Simulation summary

Br8 Hg1 Rb1 V2 in C2/m was studied in r2SCAN+U+rVV10 shifted to the HSE06 gap, where its n(0) equals 2.15, its optical dielectric constant equals 4.64, its RI at 589 nm equals 1.88, its long-wavelength refractive-index anisotropy equals 0.090, its refractive-index anisotropy at 589 nm equals 0.210 and its energy at which direct absorption first reaches 1 per micrometre equals 0.99 eV.
Within r2SCAN+rVV10 shifted to the HSE06 gap, Cs2NaGdSb2 in Ibam is found to have a n(0) of 2.54, an optical dielectric constant of 6.46, a RI at 589 nm of 3.41, a long-wavelength refractive-index anisotropy of 0.161, a refractive-index anisotropy at 589 nm of 0.844 and an energy at which direct absorption first reaches 1 per micrometre of 2.09 eV.
Within r2SCAN shifted to the HSE06 gap, Ir1 Mg1 Na1 O4 in Imma is found to have a n(0) of 2.20, an optical dielectric constant of 4.83, a RI at 589 nm of 2.44, a long-wavelength refractive-index anisotropy of 0.449, a refractive-index anisotropy at 589 nm of 0.654 and an energy at which direct absorption first reaches 1 per micrometre of 2.26 eV.
HoZnAsO in P4/nmm was studied in r2SCAN shifted to the HSE06 gap, where its n(0) equals 3.03, its optical dielectric constant equals 9.18, its RI at 589 nm equals 3.41, its long-wavelength refractive-index anisotropy equals 0.169, its refractive-index anisotropy at 589 nm equals 0.334 and its energy at which direct absorption first reaches 1 per micrometre equals 2.41 eV.
Within r2SCAN+U+rVV10 shifted to the HSE06 gap, NaPuVBr6 in P-31c is found to have a n(0) of 1.85, an optical dielectric constant of 3.43, a RI at 589 nm of 1.90, a long-wavelength refractive-index anisotropy of 0.061, a refractive-index anisotropy at 589 nm of 0.086 and an energy at which direct absorption first reaches 1 per micrometre of 2.82 eV.
Tl2HgBe2F8 in R-3m was studied in r2SCAN+rVV10 shifted to the HSE06 gap, where its n(0) equals 1.76, its optical dielectric constant equals 3.10, its RI at 589 nm equals 1.80, its long-wavelength refractive-index anisotropy equals 0.005, its refractive-index anisotropy at 589 nm equals 0.009 and its Abbe number Vd equals 29.
Ba5 F1 O15 Re3 in P63cm was studied in r2SCAN shifted to the HSE06 gap, where its n(0) equals 1.98, its optical dielectric constant equals 3.91, its RI at 589 nm equals 2.03, its long-wavelength refractive-index anisotropy equals 0.080, its refractive-index anisotropy at 589 nm equals 0.095 and its Abbe number Vd equals 24.
Cl6 Pb1 Rb1 Sc1 in P-31c was studied in r2SCAN+rVV10 shifted to the HSE06 gap, where its n(0) equals 1.76, its optical dielectric constant equals 3.11, its RI at 589 nm equals 1.80, its long-wavelength refractive-index anisotropy equals 0.062, its refractive-index anisotropy at 589 nm equals 0.072 and its Abbe number Vd equals 27.
Ba1 Fe1 H8 Mn2 in P-3 was studied in r2SCAN shifted to the HSE06 gap, where its n(0) equals 2.26, its optical dielectric constant equals 5.10, its RI at 589 nm equals 2.38, its long-wavelength refractive-index anisotropy equals 0.129, its refractive-index anisotropy at 589 nm equals 0.158 and its Abbe number Vd equals 12.
Cu2 Mg1 S4 Si1 in Pmn21 was studied in r2SCAN shifted to the HSE06 gap, where its n(0) equals 2.39, its optical dielectric constant equals 5.69, its RI at 589 nm equals 2.50, its long-wavelength refractive-index anisotropy equals 0.057, its refractive-index anisotropy at 589 nm equals 0.071 and its Abbe number Vd equals 16.
Br9 Cr2 Cs3 Na1 in P-3m1 was studied in r2SCAN+U+rVV10 shifted to the HSE06 gap, where its n(0) equals 2.89, its optical dielectric constant equals 8.33, its RI at 589 nm equals 2.04, its long-wavelength refractive-index anisotropy equals 1.640, its refractive-index anisotropy at 589 nm equals 1.023 and its energy at which direct absorption first reaches 1 per micrometre equals 0.42 eV.
Within r2SCAN+rVV10 shifted to the HSE06 gap, KTlSiS3 in C2/m is found to have a n(0) of 2.23, an optical dielectric constant of 4.99, a RI at 589 nm of 2.35, a long-wavelength refractive-index anisotropy of 0.150, a refractive-index anisotropy at 589 nm of 0.189 and an Abbe number Vd of 13.
Within r2SCAN+rVV10 shifted to the HSE06 gap, TaC2H6SeCl5 in Cmc21 is found to have a n(0) of 1.92, an optical dielectric constant of 3.67, a RI at 589 nm of 1.99, a long-wavelength refractive-index anisotropy of 0.065, a refractive-index anisotropy at 589 nm of 0.079 and an Abbe number Vd of 14.
C10H18O4S2 in P21/c was studied in r2SCAN+rVV10 shifted to the HSE06 gap, where its n(0) equals 1.64, its optical dielectric constant equals 2.69, its RI at 589 nm equals 1.66, its long-wavelength refractive-index anisotropy equals 0.103, its refractive-index anisotropy at 589 nm equals 0.116 and its Abbe number Vd equals 45.
At6 Fr2 Gd1 Li1 in Fm-3m was studied in r2SCAN+rVV10 shifted to the HSE06 gap, where its n(0) equals 2.02, its optical dielectric constant equals 4.08, its RI at 589 nm equals 2.09, its Abbe number Vd equals 19, its energy at which direct absorption first reaches 1 per micrometre equals 3.43 eV and its calculated onset energy in excess of the band gap Eg equals 0.07 eV.
Within r2SCAN shifted to the HSE06 gap, Li8 Np1 S6 in R-3 is found to have a n(0) of 2.09, an optical dielectric constant of 4.35, a RI at 589 nm of 2.16, a long-wavelength refractive-index anisotropy of 0.026, a refractive-index anisotropy at 589 nm of 0.032 and an Abbe number Vd of 18.
Cs2NpO4 in I4/mmm was studied in r2SCAN shifted to the HSE06 gap, where its n(0) equals 1.94, its optical dielectric constant equals 3.77, its RI at 589 nm equals 2.00, its long-wavelength refractive-index anisotropy equals 0.000, its refractive-index anisotropy at 589 nm equals 0.028 and its Abbe number Vd equals 23.
Ba4 Pu1 S6 in R-3c was studied in r2SCAN+rVV10 shifted to the HSE06 gap, where its n(0) equals 2.25, its optical dielectric constant equals 5.05, its RI at 589 nm equals 2.39, its long-wavelength refractive-index anisotropy equals 0.065, its refractive-index anisotropy at 589 nm equals 0.094 and its energy at which direct absorption first reaches 1 per micrometre equals 2.57 eV.
Within r2SCAN+U shifted to the HSE06 gap, Ca1 Cr2 La2 O12 Ti2 in C2 is found to have a n(0) of 2.40, an optical dielectric constant of 5.75, a RI at 589 nm of 2.61, a long-wavelength refractive-index anisotropy of 0.228, a refractive-index anisotropy at 589 nm of 0.424 and an energy at which direct absorption first reaches 1 per micrometre of 1.86 eV.
Within r2SCAN shifted to the HSE06 gap+SOC, Cr2 O10 Rb2 U1 in P-1 is found to have a n(0) of 1.87, an optical dielectric constant of 3.51, a RI at 589 nm of 1.93, a long-wavelength refractive-index anisotropy of 0.085, a refractive-index anisotropy at 589 nm of 0.096 and an Abbe number Vd of 20.
Within r2SCAN+rVV10 shifted to the HSE06 gap, Ag2 Ba1 Ge1 S1 Se3 in P1 is found to have a n(0) of 2.59, an optical dielectric constant of 6.70, a RI at 589 nm of 2.83, a long-wavelength refractive-index anisotropy of 0.176, a refractive-index anisotropy at 589 nm of 0.246 and an energy at which direct absorption first reaches 1 per micrometre of 2.41 eV.
Br6 La3 N1 in Pbca was studied in r2SCAN+rVV10 shifted to the HSE06 gap, where its n(0) equals 2.09, its optical dielectric constant equals 4.36, its RI at 589 nm equals 2.15, its long-wavelength refractive-index anisotropy equals 0.022, its refractive-index anisotropy at 589 nm equals 0.023 and its Abbe number Vd equals 24.
Within r2SCAN+U shifted to the HSE06 gap, Fe1 Mn1 O8 P2 in Pmc21 is found to have a n(0) of 1.87, an optical dielectric constant of 3.50, a RI at 589 nm of 1.94, a long-wavelength refractive-index anisotropy of 0.080, a refractive-index anisotropy at 589 nm of 0.098 and an Abbe number Vd of 13.
CsMgMoF6 in Imma was studied in r2SCAN+U shifted to the HSE06 gap, where its n(0) equals 1.52, its optical dielectric constant equals 2.31, its RI at 589 nm equals 1.53, its long-wavelength refractive-index anisotropy equals 0.012, its refractive-index anisotropy at 589 nm equals 0.012 and its Abbe number Vd equals 63.
Within r2SCAN shifted to the HSE06 gap+SOC, Bi1 Cl2 Cu1 S1 in Cmcm is found to have a n(0) of 2.80, an optical dielectric constant of 7.86, a RI at 589 nm of 3.33, a long-wavelength refractive-index anisotropy of 0.254, a refractive-index anisotropy at 589 nm of 0.788 and an energy at which direct absorption first reaches 1 per micrometre of 1.49 eV.
Ag2MoO2F4 in C2/m was studied in r2SCAN+rVV10 shifted to the HSE06 gap, where its n(0) equals 2.11, its optical dielectric constant equals 4.46, its RI at 589 nm equals 2.25, its long-wavelength refractive-index anisotropy equals 0.639, its refractive-index anisotropy at 589 nm equals 0.765 and its energy at which direct absorption first reaches 1 per micrometre equals 2.52 eV.
Co1 F8 Li5 in Cmmm was studied in r2SCAN+U shifted to the HSE06 gap, where its n(0) equals 1.47, its optical dielectric constant equals 2.15, its RI at 589 nm equals 1.48, its long-wavelength refractive-index anisotropy equals 0.020, its refractive-index anisotropy at 589 nm equals 0.021 and its Abbe number Vd equals 56.
NaAsF4 in P21/c was studied in r2SCAN+rVV10 shifted to the HSE06 gap, where its n(0) equals 1.51, its optical dielectric constant equals 2.27, its RI at 589 nm equals 1.52, its long-wavelength refractive-index anisotropy equals 0.079, its refractive-index anisotropy at 589 nm equals 0.085 and its Abbe number Vd equals 48.
La3 O6 Pb1 in R-3 was studied in r2SCAN shifted to the HSE06 gap, where its n(0) equals 2.06, its optical dielectric constant equals 4.25, its RI at 589 nm equals 2.13, its long-wavelength refractive-index anisotropy equals 0.014, its refractive-index anisotropy at 589 nm equals 0.022 and its Abbe number Vd equals 21.
Within r2SCAN shifted to the HSE06 gap, ordered ZnSn0.5Ge0.5P2 in I-4 is found to have a n(0) of 3.14, an optical dielectric constant of 9.84, a RI at 589 nm of 3.66, a long-wavelength refractive-index anisotropy of 0.002, a refractive-index anisotropy at 589 nm of 0.016 and an energy at which direct absorption first reaches 1 per micrometre of 2.05 eV.
Sn4GeSe5 in I4 was studied in r2SCAN+rVV10 shifted to the HSE06 gap, where its n(0) equals 5.90, its optical dielectric constant equals 34.8, its RI at 589 nm equals 5.45, its long-wavelength refractive-index anisotropy equals 0.635, its refractive-index anisotropy at 589 nm equals 0.565 and its energy at which direct absorption first reaches 1 per micrometre equals 0.54 eV.
C7H11N3O5 in P21 was studied in r2SCAN+rVV10 shifted to the HSE06 gap, where its n(0) equals 1.63, its optical dielectric constant equals 2.64, its RI at 589 nm equals 1.64, its long-wavelength refractive-index anisotropy equals 0.083, its refractive-index anisotropy at 589 nm equals 0.087 and its Abbe number Vd equals 56.